Within r²SCAN+rVV10, C16H18Se2 [P-1] is found to have an electrons per atom (filled shells, C 2p) of 3.1, an electrons per atom (filled shells, H 1s) of 0.7, a band centre from the valence band top (filled shells, H 1s) of -5.51 eV, an electrons per atom (filled shells, Se 4p) of 4.1 and a band centre from the valence band top (filled shells, Se 4p) of -2.13 eV.

Within r²SCAN+rVV10, C7H10N2O6 [C2/c] is found to have an electrons per atom (filled shells, N 2p) of 3.7 and a band centre from the valence band top (filled shells, N 2p) of -4.88 eV.

Ni6BP2 [P-62m] was studied in DFT-r2SCAN, where its electrons per atom (filled shells, Ni 3d) equals 8.8, its band centre from the Fermi level (filled shells, Ni 3d) equals -2.70 eV, its electrons per atom (filled shells, B 2p) equals 2.8, its band centre from the Fermi level (filled shells, B 2p) equals -4.95 eV, its electrons per atom (filled shells, P 3p) equals 3.8 and its band centre from the Fermi level (filled shells, P 3p) equals -6.06 eV.

AlInZn [Pm] was studied in DFT-r2SCAN, where its electrons per atom (filled shells, Al 3p) equals 2.6 and its band centre from the Fermi level (filled shells, Al 3p) equals -3.90 eV.

CaCs2HgSb2 [Ibam] was studied in r²SCAN+rVV10, where its electrons per atom (filled shells, Sb 5p) equals 4.6 and its band centre from the valence band top (filled shells, Sb 5p) equals -1.02 eV.

Within r²SCAN+rVV10, kermesite (OS2Sb2) is found to have an electrons per atom (filled shells, Sb 5s) of 1.7, a band centre from the valence band top (filled shells, Sb 5s) of -7.46 eV, an electrons per atom (filled shells, Sb 5p) of 1.9, a band centre from the valence band top (filled shells, Sb 5p) of -3.42 eV, an electrons per atom (filled shells, O 2p) of 5.0 and a band centre from the valence band top (filled shells, O 2p) of -3.79 eV.

B2Mo2Ni [P4/mbm] was studied in DFT-r2SCAN, where its electrons per atom (filled shells, Mo 4d) equals 5.2, its band centre from the Fermi level (filled shells, Mo 4d) equals -3.61 eV, its electrons per atom (filled shells, Ni 3d) equals 8.7, its band centre from the Fermi level (filled shells, Ni 3d) equals -2.65 eV, its electrons per atom (filled shells, B 2p) equals 2.5 and its band centre from the Fermi level (filled shells, B 2p) equals -4.88 eV.

Within DFT-r2SCAN, BiNi2SbSr [P21/m] is found to have an electrons per atom (filled shells, Sb 5s) of 1.7, a band centre from the Fermi level (filled shells, Sb 5s) of -9.93 eV, an electrons per atom (filled shells, Sb 5p) of 4.1 and a band centre from the Fermi level (filled shells, Sb 5p) of -3.36 eV.